Li3Cu3As2S8 (P-4)
functional: HSE06
calculated band gap: 1.65 eV

tetragonal MgNi4P3 (P4/mmm, tetragonal)
functional: r²SCAN
density: 5.82 g/cm³
energy above competing phases: 7 meV/atom
cohesive energy: 4.39 eV/atom
states at Fermi level: 0.53 per eV per atom

monoclinic Tl3InSb2Te2Se4 (P2/m, monoclinic)
functional: r²SCAN
volume: 31.8 Å³/atom

orthorhombic CuHgZnBr5 (C222, orthorhombic)
functional: r²SCAN+rVV10
volume: 28.2 Å³/atom

monoclinic AlVO2(OH)2 (C2/m, monoclinic), temperature: 300, mass of: Al, mass: 52.0
functional: Boltzmann equation in r²SCAN+rVV10, with Al's mass set to 52
remark: without scattering by spins
lattice thermal conductivity along b at 300 K by the Boltzmann equation in r2SCAN, with one element's mass changed: 56.65 W/(m K)
lattice thermal conductivity along c at 300 K by the Boltzmann equation in r2SCAN, with one element's mass changed: 55.83 W/(m K)

monoclinic Ag2CdSiTe2Se2 (C2, monoclinic)
functional: r²SCAN+rVV10
bulk modulus: 45 GPa

rhombohedral NaCaLa6Al12Th8Si12O20 (R-3m, rhombohedral)
functional: r²SCAN
energy above competing phases: 64 meV/atom
cohesive energy: 6.08 eV/atom
states at Fermi level: 0.06 per eV per atom

MoNS (P63/mmc)
functional: r²SCAN+rVV10
bulk modulus: 87 GPa

SrLa2Se2S2 (Fdd2)
functional: r²SCAN with the gap of HSE06, with independent particles
film's extinction coefficient k at 248 nm: 1.59
film's refractive index n at 248 nm: 2.84

orthorhombic PdBr2 (Pnnm, orthorhombic), temperature: 300
functional: r²SCAN+rVV10
lattice thermal conductivity along c at 300 K by the Boltzmann equation in r2SCAN: 6.85 W/(m K)

Ca2InGa2GeSi2O12F (P21/m)
functional: r²SCAN
shear modulus: 53 GPa
Young's modulus: 137 GPa

monoclinic Au6Sn7Si3P12 (C2, monoclinic)
functional: AMSET without the carriers' screening of phonons (r²SCAN's bands fitted to HSE06's, with spin-orbit coupling)
Seebeck coefficient with 10¹⁹ holes per cm³ at 600 K by AMSET: 433 μV/K
rate at which polar phonons scatter holes in the pure crystal at 600 K: 37.4 per ps

TaMo2Si6 (I4/mmm), (001) surface
functional: r²SCAN
surface energy: 2.44 J/m2

trigonal ScAlTeO6 (P312, trigonal), temperature: 300
functional: r²SCAN
lattice thermal conductivity in its best direction at 300 K by the Boltzmann equation in r2SCAN: 15.99 W/(m K)
mean lattice thermal conductivity with one isotope of each element at 300 K by the Boltzmann equation in r2SCAN: 14.76 W/(m K)
share of the heat-carrying phonons' scattering that is by four-phonon collisions at 300 K by the Boltzmann equation in r2SCAN: 2.0 %
free path beyond which half of the heat is carried at 300 K by the Boltzmann equation in r2SCAN: 51.0 nm
lattice thermal conductivity along a at 300 K by the Boltzmann equation in r2SCAN: 15.99 W/(m K)
lattice thermal conductivity along b at 300 K by the Boltzmann equation in r2SCAN: 15.99 W/(m K)

monoclinic CaAl2O4 (P21/m, monoclinic)
functional: HSE06
calculated least direct gap: 6.46 eV

PmPd4Hg (F-43m)
functional: r²SCAN, quasi-harmonic to first order
mean linear thermal expansion at 300 K by r2SCAN: 13.3 10⁻⁶/K
mean linear thermal expansion from 300 to 1000 K by r2SCAN: 13.7 10⁻⁶/K
mean Grüneisen parameter at 300 K by r2SCAN: 2.36
thermal pressure coefficient at 300 K by r2SCAN: 5.25 MPa/K

trigonal TiW2O6F3 (P3m1, trigonal), wavelength: 555, thickness: 200
functional: PBEsol, from the optical spectrum
plasma energy of the free electrons: 2.99 eV

monoclinic NaCoGeO4 (P21/m, monoclinic)
functional: HSE06
calculated band gap: 4.49 eV

Sb5Se8 (F-43m)
functional: r²SCAN+rVV10
plasma frequency along a: 1.12 eV
plasma frequency along b: 1.12 eV
plasma frequency along c: 1.12 eV
highest plasma frequency of any direction: 1.12 eV

cubic Hf3TiPt4 (Im-3m, cubic)
functional: r²SCAN
formation energy: -0.96 eV/atom

cubic ZrPtSi (F-43m, cubic), temperature: 300, bands: hse06, carriers: holes, doping: 19
functional: phonons at Γ and the response to a field (r²SCAN)
static permittivity, as AMSET was given it: 18.8
polar phonon's effective energy: 29 meV

tetragonal ZnSiP2 (I-42d, tetragonal), temperature: 300, mass of: Si, mass: 65.4
functional: Boltzmann equation in PET-MAD, on a structure that the potential relaxed and DFT didn't, with Si's mass set to 65.4
mean lattice thermal conductivity at 300 K by the Boltzmann equation in a learned potential, with one element's mass changed: 35.17 W/(m K)
lattice thermal conductivity in its best direction at 300 K by the Boltzmann equation in a learned potential, with one element's mass changed: 35.43 W/(m K)
lattice thermal conductivity in its worst direction at 300 K by the Boltzmann equation in a learned potential, with one element's mass changed: 34.65 W/(m K)
ratio of the best direction's lattice thermal conductivity to the worst's at 300 K by the Boltzmann equation in a learned potential, with one element's mass changed: 1.02
mean lattice thermal conductivity with one isotope of each element at 300 K by the Boltzmann equation in a learned potential, with one element's mass changed: 36.73 W/(m K)
mean width of the phonons, as a share of their frequency, at 300 K by the Boltzmann equation in a learned potential, with one element's mass changed: 0.80 %

tetragonal MgZn4O5 (I4/m, tetragonal)
functional: r²SCAN
remark: or more
electrons' least distance to the next band, among the states near their edge: 5.00 eV
electrons' distance to the next band at their edge: 5.00 eV

hexagonal V9CON7 (P-6m2, hexagonal), spin-orbit: if heavy
functional: r²SCAN
phonon-limited resistivity at 300 K along the best direction in r2SCAN, with any correction for spin-orbit coupling: 21.90 μΩ cm
ratio of the highest to the lowest resistivity by direction in r2SCAN, with any correction for spin-orbit coupling: 1.07
phonon-limited resistivity at 77 K by Ziman's formula in r2SCAN, with any correction for spin-orbit coupling: 0.73 μΩ cm
rise of the phonon-limited resistivity with temperature at 300 K: 0.568 % per K
Drude lifetime of the electrons at 300 K in r2SCAN, with any correction for spin-orbit coupling: 91.0 fs
plasma energy in r2SCAN, with any correction for spin-orbit coupling: 1.55 eV